Relaxed structures from a DFT study of these cases:
- HfCl4 adsorbed on a full inhibitor layer of aniline (bound by aniline → C6H6N* + ½ H2; 3.4 per nm²) on bare WC(0001), ending in W
- the reaction HfCl4 → HfCl3* + Cl* at a full inhibitor layer of aniline (bound by aniline → C6H6N* + ½ H2; 3.4 per nm²) on bare WC(0001), ending in W
- the reaction [C6H5N]H* + HfCl4 → [C6H5N]HfCl3* + HCl at a full inhibitor layer of aniline (bound by aniline → C6H6N* + ½ H2; 3.4 per nm²) on bare WC(0001), ending in W
- HfCl4 adsorbed on a full inhibitor layer of aniline (bound by aniline → C6H6N* + ½ H2; 3.4 per nm²), less one molecule per cell, on bare WC(0001), ending in W
- the reaction HfCl4 → HfCl3* + Cl* at a full inhibitor layer of aniline (bound by aniline → C6H6N* + ½ H2; 3.4 per nm²), less one molecule per cell, on bare WC(0001), ending in W

They can include metastable forms and reference structures, such as a clean host or a free molecule. Learned potentials proposed many of the starting structures, and made any amorphous part.

A slab (C54Cl4H18HfN3W48), relaxed in r2SCAN+rVV10 with the first 36 atoms held:
128
Lattice="10.0706 0 0 -5.0353 8.7213 0 0 0 30" pbc="T T F"
W 0 0 6
W 5.035 0 6
W 2.518 1.454 6
W 7.553 1.454 6
W 0 2.907 6
W 5.035 2.907 6
W -2.518 4.361 6
W 2.518 4.361 6
W 0 5.814 6
W 5.035 5.814 6
W -2.518 7.268 6
W 2.518 7.268 6
C 1.679 0 7.416
C 6.714 0 7.416
C -0.839 1.454 7.416
C 4.196 1.454 7.416
C 1.679 2.907 7.416
C 6.714 2.907 7.416
C -0.839 4.361 7.416
C 4.196 4.361 7.416
C -3.357 5.814 7.416
C 1.679 5.814 7.416
C -0.839 7.268 7.416
C 4.196 7.268 7.416
W 0 0 8.833
W 5.035 0 8.833
W 2.518 1.454 8.833
W 7.553 1.454 8.833
W 0 2.907 8.833
W 5.035 2.907 8.833
W -2.518 4.361 8.833
W 2.518 4.361 8.833
W 0 5.814 8.833
W 5.035 5.814 8.833
W -2.518 7.268 8.833
W 2.518 7.268 8.833
C 1.679 2.908 10.247
C 1.678 0.002 10.251
C 6.715 0.001 10.263
C 9.223 1.448 10.252
C 4.2 1.454 10.256
C 6.715 2.906 10.262
C -0.844 4.365 10.251
C 4.202 4.359 10.253
C -3.354 5.811 10.262
C 1.681 5.819 10.251
C -0.839 7.273 10.251
C 4.196 7.266 10.255
W -0.007 2.905 11.644
W 5.041 0.003 11.676
W 10.062 -0.001 11.665
W 2.52 1.457 11.659
W 7.549 1.45 11.686
W 5.039 2.905 11.675
W 2.523 4.363 11.65
W 7.547 4.359 11.686
W 0.003 5.822 11.658
W 5.039 5.809 11.671
W -2.511 7.272 11.67
W 2.521 7.269 11.673
C 1.66 0.015 13.082
C 9.223 1.428 13.099
C 4.197 1.477 13.117
C 1.668 2.912 13.061
C 6.71 2.9 13.149
C 4.187 4.342 13.1
C -0.846 4.365 13.072
C -3.333 5.825 13.146
C 1.695 5.822 13.092
C -0.821 7.269 13.082
C 4.184 7.263 13.108
C 1.684 8.705 13.151
W 2.506 1.47 14.435
W -0.002 2.899 14.445
W 5.044 5.759 14.444
W 5.011 8.691 14.449
W 4.97 0.033 14.493
W 7.557 1.436 14.516
W 5.026 2.955 14.523
W -2.49 4.327 14.544
W 2.495 4.34 14.48
W 0.016 5.793 14.466
W 2.533 7.216 14.528
W -2.497 7.422 14.468
C -0.706 4.311 16.06
C 6.339 5.425 16.218
C -3.636 6.886 16.194
C 6.293 0.623 16.252
C 1.44 3.032 16.295
H -2.685 4.882 16.36
H 8.349 1.398 16.462
C -0.039 3.033 16.511
C 1.444 5.483 16.485
C 2.206 4.259 16.594
C -0.014 5.562 16.552
H -0.729 8.448 16.574
H 1.944 2.113 16.661
N 2.225 6.685 16.702
N 5.21 3.376 16.861
C 5.22 0.156 17.043
C 7.398 1.118 16.972
H 6.062 2.874 17.123
C 5.394 4.783 17.099
H 3.105 6.481 17.178
H 1.705 7.371 17.244
H -0.436 2.448 17.33
H -0.489 6.229 17.265
C -4.296 7.581 17.271
H 4.462 2.991 17.436
H 2.972 4.236 17.352
H -4.176 8.662 17.357
C 4.845 5.494 18.142
C 5.069 6.896 18.24
C 5.273 0.129 18.435
C 7.433 1.152 18.364
H -1.556 7.9 18.527
H 8.309 1.541 18.872
H 4.245 4.991 18.894
C 6.378 0.635 19.116
H 4.637 7.43 19.079
Cl 2.646 2.125 19.239
N -0.836 8.22 19.178
H -0.484 7.37 19.619
H 6.426 0.606 20.195
Hf 2.896 0.503 20.946
Cl -2.889 7 20.98
Cl 4.754 0.772 22.298
Cl 1.173 1.373 22.255

A slab (C54Cl4H18HfN3W48), relaxed in r2SCAN+rVV10 with the first 36 atoms held:
128
Lattice="10.0706 0 0 -5.0353 8.7213 0 0 0 30" pbc="T T F"
W 0 0 6
W 5.035 0 6
W 2.518 1.454 6
W 7.553 1.454 6
W 0 2.907 6
W 5.035 2.907 6
W -2.518 4.361 6
W 2.518 4.361 6
W 0 5.814 6
W 5.035 5.814 6
W -2.518 7.268 6
W 2.518 7.268 6
C 1.679 0 7.416
C 6.714 0 7.416
C -0.839 1.454 7.416
C 4.196 1.454 7.416
C 1.679 2.907 7.416
C 6.714 2.907 7.416
C -0.839 4.361 7.416
C 4.196 4.361 7.416
C -3.357 5.814 7.416
C 1.679 5.814 7.416
C -0.839 7.268 7.416
C 4.196 7.268 7.416
W 0 0 8.833
W 5.035 0 8.833
W 2.518 1.454 8.833
W 7.553 1.454 8.833
W 0 2.907 8.833
W 5.035 2.907 8.833
W -2.518 4.361 8.833
W 2.518 4.361 8.833
W 0 5.814 8.833
W 5.035 5.814 8.833
W -2.518 7.268 8.833
W 2.518 7.268 8.833
C 1.676 2.903 10.248
C 4.197 4.365 10.25
C 1.683 5.814 10.246
C -0.839 7.27 10.244
C 1.677 0.004 10.253
C 6.717 0.001 10.253
C 4.196 1.457 10.253
C 9.227 1.451 10.253
C 6.719 2.911 10.257
C -0.845 4.358 10.25
C -3.355 5.811 10.258
C 4.197 7.268 10.254
W 0.006 5.81 11.649
W 5.044 0.001 11.663
W 10.063 0.002 11.673
W 2.517 1.459 11.671
W 7.556 1.452 11.679
W -0.008 2.901 11.663
W 5.039 2.914 11.666
W 2.515 4.362 11.657
W 7.549 4.365 11.688
W 5.034 5.821 11.674
W -2.514 7.27 11.667
W 2.522 7.268 11.67
C -0.808 7.248 13.046
C 1.65 0.019 13.097
C 9.212 1.432 13.123
C 4.218 1.469 13.116
C 1.666 2.893 13.098
C 6.748 2.908 13.121
C -0.849 4.346 13.091
C 4.154 4.376 13.059
C -3.344 5.836 13.149
C 1.686 5.803 13.094
C 4.17 7.272 13.117
C 1.699 8.7 13.116
W 0.004 5.795 14.434
W -2.484 7.425 14.443
W 7.537 1.397 14.492
W 2.54 1.467 14.458
W -0.012 2.9 14.483
W 5.129 2.993 14.453
W 2.521 4.318 14.501
W 5.006 5.767 14.471
W 2.492 7.224 14.518
W -0.043 8.711 14.454
W 4.993 8.689 14.496
W -2.513 4.386 14.579
C 5.477 1.663 16.084
C -0.82 4.405 16.094
C -3.821 7.137 16.062
C 4.297 0.882 16.501
H 3.334 1.465 16.483
H 7.079 5.161 16.529
C 1.34 5.604 16.531
C 6.103 5.724 16.463
C -0.168 3.176 16.623
C -0.1 5.649 16.55
H 0.736 0.475 16.727
H 7.508 2.217 16.715
C 1.254 3.178 16.696
C 2.081 4.368 16.677
N 2.1 6.815 16.688
C 6.68 1.517 16.893
C -4.54 8.134 16.85
H -0.604 6.442 17.074
H 1.558 7.551 17.134
H 1.709 2.312 17.163
H -0.709 2.422 17.181
H 2.95 6.658 17.235
H 2.957 4.373 17.316
H 5.562 3.396 17.465
C 5.317 5.403 17.649
H -2.586 8.253 17.596
C 4.393 0.118 17.721
C 4.836 7.765 17.995
C 6.687 0.811 18.076
N 5.3 4.143 18.094
N -1.803 8.193 18.257
C 4.71 6.432 18.383
H -1.637 7.191 18.375
C 5.541 0.097 18.48
H 4.41 8.535 18.628
H 7.559 0.822 18.717
H 4.771 3.887 18.914
H 4.233 6.183 19.326
H 0.516 8.27 19.419
Cl 2.692 2.203 19.542
Hf -2.455 8.705 20.449
Cl -2.444 6.308 20.458
Cl 0.453 0.225 21.35
Cl 4.19 0.275 22.079

A slab (C54H18N3W48), relaxed in r2SCAN+rVV10 with the first 36 atoms held:
123
Lattice="10.0706 0 0 -5.0353 8.7213 0 0 0 27.5" pbc="T T F"
W 0 0 6
W 5.035 0 6
W 2.518 1.454 6
W 7.553 1.454 6
W 0 2.907 6
W 5.035 2.907 6
W -2.518 4.361 6
W 2.518 4.361 6
W 0 5.814 6
W 5.035 5.814 6
W -2.518 7.268 6
W 2.518 7.268 6
C 1.679 0 7.416
C 6.714 0 7.416
C -0.839 1.454 7.416
C 4.196 1.454 7.416
C 1.679 2.907 7.416
C 6.714 2.907 7.416
C -0.839 4.361 7.416
C 4.196 4.361 7.416
C -3.357 5.814 7.416
C 1.679 5.814 7.416
C -0.839 7.268 7.416
C 4.196 7.268 7.416
W 0 0 8.833
W 5.035 0 8.833
W 2.518 1.454 8.833
W 7.553 1.454 8.833
W 0 2.907 8.833
W 5.035 2.907 8.833
W -2.518 4.361 8.833
W 2.518 4.361 8.833
W 0 5.814 8.833
W 5.035 5.814 8.833
W -2.518 7.268 8.833
W 2.518 7.268 8.833
C 1.676 2.903 10.249
C 4.197 4.365 10.249
C 1.682 5.814 10.246
C -0.839 7.269 10.244
C 1.676 0.004 10.253
C 6.717 0.001 10.252
C 4.196 1.457 10.253
C 9.228 1.451 10.254
C 6.719 2.911 10.256
C -0.844 4.357 10.251
C -3.355 5.811 10.258
C 4.197 7.268 10.254
W 5.044 0.001 11.661
W 10.063 0.003 11.673
W 2.517 1.459 11.671
W 7.558 1.452 11.679
W -0.007 2.9 11.666
W 5.039 2.915 11.664
W -2.52 4.364 11.689
W 2.514 4.362 11.659
W 0.005 5.809 11.65
W 5.033 5.822 11.673
W -2.514 7.269 11.667
W 2.521 7.268 11.669
C -0.809 7.248 13.045
C 1.651 0.018 13.097
C 9.214 1.435 13.125
C 4.221 1.471 13.114
C 1.668 2.893 13.103
C 6.753 2.907 13.12
C -0.847 4.343 13.095
C 4.149 4.379 13.056
C -3.344 5.835 13.148
C 1.683 5.804 13.096
C 4.166 7.274 13.116
C 1.699 8.702 13.112
W 5.135 3.009 14.442
W 0.001 5.795 14.442
W -2.487 7.42 14.444
W -0.04 8.707 14.446
W 7.53 1.391 14.5
W 2.549 1.461 14.457
W -0.003 2.896 14.49
W 2.518 4.319 14.508
W 5.006 5.769 14.469
W 2.485 7.229 14.515
W 4.993 8.691 14.494
W -2.51 4.386 14.577
C 5.506 1.684 16.058
C -0.818 4.397 16.096
C -3.84 7.128 16.059
C 4.319 0.893 16.444
H 3.362 1.498 16.425
H 7.082 5.157 16.523
C 1.323 5.62 16.525
C 6.1 5.711 16.457
C -0.121 5.658 16.559
H 0.692 0.457 16.72
C -0.161 3.18 16.651
C 2.07 4.386 16.7
N 2.082 6.835 16.685
H 7.482 2.328 16.769
C 1.252 3.195 16.773
C -4.58 8.115 16.843
C 6.694 1.579 16.893
H -0.642 6.416 17.128
H 1.536 7.569 17.132
H 1.712 2.327 17.24
H -0.713 2.4 17.16
H 2.933 6.68 17.229
H 2.962 4.42 17.315
H 5.524 3.377 17.43
H -2.522 8.059 17.473
C 5.317 5.388 17.641
C 4.362 0.152 17.693
C 4.81 7.746 17.988
C 6.662 0.868 18.078
N 5.328 4.117 18.094
N -1.817 8.318 18.155
C 4.709 6.406 18.379
C 5.522 0.151 18.468
H 4.364 8.513 18.611
H 7.517 0.897 18.744
H 4.746 3.872 18.877
H -1.769 7.73 18.971
H 4.207 6.145 19.307
H 0.474 8.345 19.417

A slab (C54Cl4H18HfN3W48), relaxed in r2SCAN+rVV10 with the first 36 atoms held:
128
Lattice="10.0706 0 0 -5.0353 8.7213 0 0 0 30" pbc="T T F"
W 0 0 6
W 5.035 0 6
W 2.518 1.454 6
W 7.553 1.454 6
W 0 2.907 6
W 5.035 2.907 6
W -2.518 4.361 6
W 2.518 4.361 6
W 0 5.814 6
W 5.035 5.814 6
W -2.518 7.268 6
W 2.518 7.268 6
C 1.679 0 7.416
C 6.714 0 7.416
C -0.839 1.454 7.416
C 4.196 1.454 7.416
C 1.679 2.907 7.416
C 6.714 2.907 7.416
C -0.839 4.361 7.416
C 4.196 4.361 7.416
C -3.357 5.814 7.416
C 1.679 5.814 7.416
C -0.839 7.268 7.416
C 4.196 7.268 7.416
W 0 0 8.833
W 5.035 0 8.833
W 2.518 1.454 8.833
W 7.553 1.454 8.833
W 0 2.907 8.833
W 5.035 2.907 8.833
W -2.518 4.361 8.833
W 2.518 4.361 8.833
W 0 5.814 8.833
W 5.035 5.814 8.833
W -2.518 7.268 8.833
W 2.518 7.268 8.833
C 9.226 1.453 10.244
C 1.679 2.905 10.248
C -0.843 4.364 10.249
C 4.198 4.356 10.25
C 1.677 5.815 10.246
C 4.195 7.266 10.247
C 1.68 0.001 10.251
C 6.711 0.003 10.259
C 4.201 1.453 10.261
C 6.713 2.909 10.257
C -3.352 5.811 10.257
C -0.836 7.276 10.257
W -0.004 2.908 11.649
W 5.041 0.004 11.697
W 10.064 0.002 11.655
W 2.523 1.459 11.665
W 7.551 1.456 11.673
W 5.038 2.905 11.677
W 2.516 4.359 11.653
W 7.547 4.358 11.686
W 0.001 5.822 11.666
W 5.032 5.808 11.66
W -2.509 7.268 11.675
W 2.517 7.274 11.659
C 1.662 0.013 13.074
C 9.227 1.441 13.09
C 1.672 2.909 13.08
C 6.716 2.904 13.138
C 4.163 4.333 13.086
C -0.835 4.36 13.082
C -3.342 5.822 13.119
C 1.681 5.81 13.09
C -0.809 7.282 13.108
C 4.173 7.267 13.076
C 1.702 8.71 13.123
C 4.23 1.473 13.151
W 2.504 1.461 14.435
W 5.019 5.761 14.417
W 5.017 8.678 14.425
W 7.591 1.423 14.484
W -0.008 2.892 14.455
W 5.047 2.973 14.516
W 2.498 4.344 14.498
W -2.5 4.351 14.547
W 0.018 5.807 14.468
W 2.508 7.232 14.478
W -2.573 7.398 14.471
W 5.094 0.101 14.615
C -0.775 4.399 16.04
H 8.15 0.416 16.099
C -3.868 6.869 16.1
C 6.229 5.417 16.202
Cl 3.265 0.001 16.312
C 1.414 3.069 16.338
H -2.782 4.958 16.359
C 1.449 5.583 16.373
C -0.083 3.151 16.592
C -0.049 5.642 16.612
N 2.219 6.766 16.636
C 6.037 0.617 16.746
C 2.147 4.317 16.673
H 1.869 2.194 16.799
C 7.43 0.872 16.869
H -0.651 2.283 16.868
N 5.217 3.365 16.888
H -0.532 6.537 16.999
H 6.109 2.899 17.069
C 5.345 4.764 17.131
H 1.674 7.459 17.149
H 3.065 6.566 17.173
C 5.62 7.572 17.212
H 3.009 4.33 17.319
H -4.329 8.653 17.298
H 4.541 2.916 17.501
C 5.377 0.693 17.992
H 4.308 0.573 18.09
C 8.077 1.03 18.102
H 9.158 1.067 18.154
C 4.802 5.474 18.167
C 4.989 6.888 18.228
Hf 0.249 4.337 18.463
H 4.23 4.98 18.945
H 4.58 7.426 19.075
C 6.001 0.911 19.236
C 7.386 1.057 19.292
Cl -1.901 4.553 19.362
Cl 1.206 2.403 19.528
Cl 1.479 6.022 19.632
H 7.906 1.174 20.236
H 4.298 0.623 20.323
N 5.232 0.996 20.369
H 5.694 0.844 21.25

A slab (C54Cl4H18HfN3W48), relaxed in r2SCAN+rVV10 with the first 36 atoms held:
128
Lattice="10.0706 0 0 -5.0353 8.7213 0 0 0 30" pbc="T T F"
W 0 0 6
W 5.035 0 6
W 2.518 1.454 6
W 7.553 1.454 6
W 0 2.907 6
W 5.035 2.907 6
W -2.518 4.361 6
W 2.518 4.361 6
W 0 5.814 6
W 5.035 5.814 6
W -2.518 7.268 6
W 2.518 7.268 6
C 1.679 0 7.416
C 6.714 0 7.416
C -0.839 1.454 7.416
C 4.196 1.454 7.416
C 1.679 2.907 7.416
C 6.714 2.907 7.416
C -0.839 4.361 7.416
C 4.196 4.361 7.416
C -3.357 5.814 7.416
C 1.679 5.814 7.416
C -0.839 7.268 7.416
C 4.196 7.268 7.416
W 0 0 8.833
W 5.035 0 8.833
W 2.518 1.454 8.833
W 7.553 1.454 8.833
W 0 2.907 8.833
W 5.035 2.907 8.833
W -2.518 4.361 8.833
W 2.518 4.361 8.833
W 0 5.814 8.833
W 5.035 5.814 8.833
W -2.518 7.268 8.833
W 2.518 7.268 8.833
C 6.717 0 10.248
C -0.84 1.452 10.25
C 4.196 1.458 10.25
C 1.679 2.908 10.254
C 6.715 2.913 10.261
C -0.845 4.358 10.256
C 4.2 4.365 10.254
C 1.678 5.813 10.252
C 6.714 5.81 10.265
C -0.846 7.265 10.252
C 4.199 7.267 10.256
C -3.356 8.719 10.26
W 5.038 0.001 11.648
W -0.001 0.003 11.669
W 2.518 1.456 11.667
W 7.557 1.456 11.664
W 0.001 2.905 11.664
W 5.036 2.918 11.666
W 2.522 4.366 11.663
W 7.548 4.359 11.694
W -0.002 5.812 11.656
W 5.034 5.815 11.68
W -2.52 7.261 11.681
W 2.523 7.269 11.658
C -0.837 1.452 13.1
C 4.204 1.472 13.082
C 1.69 2.914 13.102
C 6.721 2.901 13.13
C -0.835 4.336 13.112
C 4.188 4.372 13.11
C 1.678 5.815 13.096
C 6.713 5.798 13.145
C -0.831 7.261 13.082
C 4.171 7.277 13.122
C -3.365 8.717 13.13
C 1.682 8.715 13.073
W 2.58 1.486 14.437
W -0.026 8.719 14.395
W 10.045 0.001 14.473
W 7.543 1.396 14.457
W 0.03 2.902 14.483
W 5.038 2.929 14.47
W 2.534 4.385 14.509
W -0.011 5.791 14.459
W 5.049 5.834 14.489
W -2.575 7.289 14.515
W 2.464 7.291 14.486
W -2.489 4.325 14.608
C -0.776 4.413 16.101
C 6.628 2.833 16.192
C -4.083 7.258 16.211
H 8.421 1.561 16.399
C 1.525 3.225 16.418
C 1.424 5.712 16.375
Cl -1.513 8.694 16.353
H 0.973 0.719 16.451
C 0.032 3.215 16.64
C -0.066 5.69 16.605
N 2.109 6.95 16.643
C 7.398 1.753 16.749
H 4.738 3.847 16.684
C 2.213 4.509 16.668
C 5.331 2.952 16.847
C -4.508 8.509 16.802
H 2.033 2.381 16.888
H 6.238 5.201 16.861
H -0.6 6.584 16.92
C 5.666 6.109 17.009
H -0.437 2.338 17.07
H 1.489 7.642 17.053
H 2.907 6.827 17.265
H 3.048 4.607 17.351
C 7.003 0.99 17.846
C 4.925 2.135 17.933
C 4.927 8.585 18.033
H 7.691 0.263 18.249
C 4.979 6.208 18.247
C 5.781 1.148 18.44
H -0.27 0.833 18.488
N 3.731 2.307 18.548
H 3.235 3.179 18.481
Hf -0.075 4.487 18.491
C 4.593 7.455 18.749
H 5.353 4.316 18.865
N 4.723 5.092 18.999
H 5.493 0.563 19.306
H 3.538 1.782 19.384
Cl -2.209 4.571 19.416
Cl 1.116 6.258 19.592
H 4.148 7.526 19.735
Cl 0.907 2.755 19.826
H 4.481 5.258 19.964

A slab (C54H18N3W48), relaxed in r2SCAN+rVV10 with the first 36 atoms held:
123
Lattice="10.0706 0 0 -5.0353 8.7213 0 0 0 27.5" pbc="T T F"
W 0 0 6
W 5.035 0 6
W 2.518 1.454 6
W 7.553 1.454 6
W 0 2.907 6
W 5.035 2.907 6
W -2.518 4.361 6
W 2.518 4.361 6
W 0 5.814 6
W 5.035 5.814 6
W -2.518 7.268 6
W 2.518 7.268 6
C 1.679 0 7.416
C 6.714 0 7.416
C -0.839 1.454 7.416
C 4.196 1.454 7.416
C 1.679 2.907 7.416
C 6.714 2.907 7.416
C -0.839 4.361 7.416
C 4.196 4.361 7.416
C -3.357 5.814 7.416
C 1.679 5.814 7.416
C -0.839 7.268 7.416
C 4.196 7.268 7.416
W 0 0 8.833
W 5.035 0 8.833
W 2.518 1.454 8.833
W 7.553 1.454 8.833
W 0 2.907 8.833
W 5.035 2.907 8.833
W -2.518 4.361 8.833
W 2.518 4.361 8.833
W 0 5.814 8.833
W 5.035 5.814 8.833
W -2.518 7.268 8.833
W 2.518 7.268 8.833
C 6.719 0 10.249
C 4.196 1.459 10.246
C 1.679 2.91 10.249
C 1.681 5.816 10.25
C -0.842 7.267 10.244
C 1.678 0 10.252
C 9.23 1.451 10.251
C 6.714 2.911 10.261
C -0.847 4.359 10.253
C 4.201 4.364 10.255
C 6.713 5.808 10.262
C 4.198 7.265 10.257
W 5.041 0.002 11.648
W 10.067 0.001 11.67
W 2.514 1.456 11.659
W 7.555 1.451 11.673
W -0.005 2.905 11.662
W 5.037 2.916 11.671
W 2.524 4.366 11.663
W 7.543 4.358 11.697
W -0.001 5.815 11.652
W 5.037 5.813 11.686
W -2.519 7.265 11.67
W 2.524 7.268 11.67
C -0.832 7.268 13.041
C 9.232 1.447 13.107
C 4.197 1.463 13.071
C 1.681 2.917 13.079
C 6.719 2.893 13.145
C -0.852 4.34 13.106
C 4.192 4.368 13.117
C 1.682 5.824 13.104
C 4.178 7.266 13.133
C -3.365 8.714 13.107
C 1.687 8.71 13.095
C 6.712 5.803 13.152
W 2.562 1.48 14.417
W -0.031 5.825 14.439
W -0.059 8.712 14.396
W 7.561 1.389 14.475
W 0.035 2.924 14.48
W 5.022 2.887 14.484
W 2.529 4.381 14.501
W 5.041 5.822 14.503
W -2.529 7.305 14.481
W 2.467 7.289 14.52
W 5.03 8.712 14.466
W -2.5 4.333 14.616
C -0.789 4.446 16.115
C 6.618 2.808 16.197
C -3.867 7.309 16.213
H 1.126 0.763 16.505
H 8.455 1.62 16.458
C 1.415 3.286 16.509
C 1.306 5.726 16.524
C -0.042 3.226 16.566
C 2.144 4.545 16.641
C -0.136 5.706 16.59
H 4.738 3.841 16.69
N 2.018 6.962 16.711
C 7.412 1.752 16.773
C -4.347 8.541 16.818
H 1.942 2.421 16.917
C 5.33 2.945 16.861
H 6.43 5.235 16.851
C 5.824 6.127 16.973
H -0.682 6.487 17.104
H 1.419 7.7 17.066
H -0.499 2.58 17.307
H 2.986 4.63 17.325
H 2.839 6.867 17.309
C 7.004 0.991 17.862
C 4.894 2.099 17.906
C 5.014 8.583 18.01
C 5.139 6.204 18.208
H 7.702 0.283 18.285
H -0.248 0.828 18.447
C 5.75 1.117 18.419
H 3.208 3.154 18.394
N 3.67 2.264 18.492
C 4.68 7.432 18.703
H 5.548 4.289 18.754
N 4.968 5.082 18.988
H 5.45 0.525 19.277
H 3.513 1.793 19.367
H 4.2 7.479 19.676
H 4.856 5.244 19.975

A slab (C54Cl3H17HfN3W48), relaxed in r2SCAN+rVV10 with the first 36 atoms held:
126
Lattice="10.0706 0 0 -5.0353 8.7213 0 0 0 30" pbc="T T F"
W 0 0 6
W 5.035 0 6
W 2.518 1.454 6
W 7.553 1.454 6
W 0 2.907 6
W 5.035 2.907 6
W -2.518 4.361 6
W 2.518 4.361 6
W 0 5.814 6
W 5.035 5.814 6
W -2.518 7.268 6
W 2.518 7.268 6
C 1.679 0 7.416
C 6.714 0 7.416
C -0.839 1.454 7.416
C 4.196 1.454 7.416
C 1.679 2.907 7.416
C 6.714 2.907 7.416
C -0.839 4.361 7.416
C 4.196 4.361 7.416
C -3.357 5.814 7.416
C 1.679 5.814 7.416
C -0.839 7.268 7.416
C 4.196 7.268 7.416
W 0 0 8.833
W 5.035 0 8.833
W 2.518 1.454 8.833
W 7.553 1.454 8.833
W 0 2.907 8.833
W 5.035 2.907 8.833
W -2.518 4.361 8.833
W 2.518 4.361 8.833
W 0 5.814 8.833
W 5.035 5.814 8.833
W -2.518 7.268 8.833
W 2.518 7.268 8.833
C -0.846 4.355 10.249
C 1.684 5.811 10.245
C -0.841 7.268 10.239
C 1.677 0.006 10.253
C 6.719 0.002 10.252
C 4.197 1.462 10.257
C 9.226 1.451 10.254
C 1.679 2.905 10.251
C 6.713 2.909 10.262
C 4.2 4.361 10.26
C 6.714 5.809 10.257
C 4.199 7.268 10.256
W 0.004 5.806 11.642
W 10.065 0.004 11.672
W 2.519 1.464 11.67
W 7.553 1.454 11.683
W -0.008 2.899 11.66
W 5.041 2.912 11.689
W 2.519 4.358 11.665
W 7.546 4.362 11.689
W 5.035 5.817 11.675
W -2.515 7.271 11.657
W 2.521 7.268 11.666
W 0.008 8.72 11.652
C -0.817 7.248 13.018
C 1.657 0.027 13.091
C 9.212 1.442 13.118
C 4.225 1.476 13.125
C 1.667 2.893 13.102
C 6.724 2.92 13.149
C -0.85 4.346 13.082
C 4.156 4.373 13.106
C -3.336 5.843 13.133
C 1.677 5.809 13.085
C 4.175 7.284 13.112
C 1.697 8.699 13.106
W -0.014 5.795 14.427
W -2.492 7.425 14.433
W -0.061 8.693 14.426
W 7.534 1.372 14.499
W 2.553 1.469 14.462
W -0.012 2.898 14.485
W 2.477 4.342 14.507
W 4.993 5.786 14.458
W 2.489 7.231 14.503
W 5.017 8.715 14.49
W 5.138 2.999 14.574
W -2.519 4.39 14.555
C 5.682 1.368 15.983
C -0.843 4.398 16.065
C -3.798 7.139 16.065
C 6.254 5.672 16.201
C 4.38 0.822 16.412
H 3.49 1.542 16.393
H -2.826 5.165 16.45
C 1.276 5.624 16.489
C -0.167 5.667 16.534
C -0.204 3.177 16.622
C 1.214 3.185 16.707
C 2.028 4.389 16.671
N 2.032 6.843 16.655
H 7.638 2.04 16.759
C 6.777 1.382 16.932
N 5.061 3.693 16.856
H 0.509 0.278 16.994
C 5.157 5.116 16.968
C 5.467 7.906 16.988
H 1.486 7.563 17.124
H 1.672 2.318 17.18
H -0.739 2.444 17.21
H -0.684 6.391 17.152
H 2.887 6.685 17.193
H -2.431 8.109 17.198
H 4.206 3.342 17.279
H 5.83 3.24 17.356
H 2.807 4.458 17.419
C 4.33 0.132 17.702
C 4.607 5.864 17.999
C 4.773 7.266 18.03
N -1.924 8.338 18.066
C 6.641 0.782 18.162
C 5.441 0.127 18.526
H 4.186 7.85 18.73
H 4.054 5.376 18.795
H 7.456 0.832 18.878
H 0.328 8.377 19.497
Hf -3.182 8.229 19.658
Cl 0.263 1.269 19.777
Cl -3.365 6.068 20.549
Cl 3.308 0.417 21.219

A slab (C48Cl4H12HfN2W48), relaxed in r2SCAN+rVV10 with the first 36 atoms held:
115
Lattice="10.0706 0 0 -5.0353 8.7213 0 0 0 30" pbc="T T F"
W 0 0 6
W 5.035 0 6
W 2.518 1.454 6
W 7.553 1.454 6
W 0 2.907 6
W 5.035 2.907 6
W -2.518 4.361 6
W 2.518 4.361 6
W 0 5.814 6
W 5.035 5.814 6
W -2.518 7.268 6
W 2.518 7.268 6
C 1.679 0 7.416
C 6.714 0 7.416
C -0.839 1.454 7.416
C 4.196 1.454 7.416
C 1.679 2.907 7.416
C 6.714 2.907 7.416
C -0.839 4.361 7.416
C 4.196 4.361 7.416
C -3.357 5.814 7.416
C 1.679 5.814 7.416
C -0.839 7.268 7.416
C 4.196 7.268 7.416
W 0 0 8.833
W 5.035 0 8.833
W 2.518 1.454 8.833
W 7.553 1.454 8.833
W 0 2.907 8.833
W 5.035 2.907 8.833
W -2.518 4.361 8.833
W 2.518 4.361 8.833
W 0 5.814 8.833
W 5.035 5.814 8.833
W -2.518 7.268 8.833
W 2.518 7.268 8.833
C 4.196 1.458 10.249
C 1.683 2.907 10.249
C -0.841 7.269 10.246
C 9.235 1.445 10.252
C 6.715 2.912 10.251
C -0.842 4.362 10.251
C 4.199 4.366 10.253
C 1.682 5.821 10.255
C 6.711 5.813 10.256
C 4.193 7.268 10.264
C -3.361 8.72 10.257
C 1.68 8.714 10.256
W 5.032 0 11.656
W 2.523 1.45 11.662
W 7.559 1.448 11.659
W -0.002 2.895 11.651
W 5.035 2.915 11.662
W -2.521 4.369 11.676
W 2.522 4.368 11.657
W 0.001 5.82 11.658
W 5.032 5.816 11.68
W -2.518 7.266 11.669
W 2.517 7.266 11.693
W 5.029 8.718 11.688
C 1.657 0.001 13.112
C 9.241 1.426 13.132
C 4.202 1.463 13.106
C 1.696 2.897 13.06
C 6.725 2.923 13.079
C 4.181 4.347 13.089
C -0.861 4.356 13.074
C -3.349 5.805 13.123
C 1.669 5.831 13.132
C -0.832 7.275 13.074
C 1.664 8.694 13.091
C 4.176 7.28 13.163
W 2.522 1.44 14.435
W 7.48 1.443 14.411
W 0.057 2.948 14.42
W -2.52 7.278 14.437
W 4.975 0.02 14.484
W 5.066 2.962 14.505
W 2.528 4.346 14.472
W -0.026 5.812 14.472
W 5.041 5.798 14.458
W -2.473 4.363 14.571
W 2.489 7.276 14.631
W -4.984 8.645 14.562
C 6.614 0.223 15.951
C -0.673 4.307 15.976
C 6.741 2.675 16.146
C 1.495 2.973 16.228
C 7.48 1.38 16.416
C -0.013 2.999 16.443
H 7.329 3.534 16.544
H 1.96 2.039 16.615
C 2.242 4.189 16.621
C 1.479 5.381 16.621
C 0.041 5.48 16.572
C 5.28 0.224 16.666
C 5.349 2.727 16.68
N 2.213 6.58 16.818
Cl 0.101 0.007 17.142
C 4.835 1.495 17.182
H 3.15 4.141 17.203
H -0.074 8.079 17.237
H 8.054 1.275 17.327
H -0.416 2.525 17.327
H 5.139 3.584 17.31
H -0.451 6.152 17.266
H 3.094 6.411 17.308
Hf -3.698 6.546 17.308
H 1.686 7.27 17.341
N 3.898 1.585 18.119
Cl -2.598 4.694 18.414
H 3.406 0.769 18.469
H 3.646 2.493 18.475
Cl 4.511 5.811 18.648
Cl -2.377 7.715 18.936
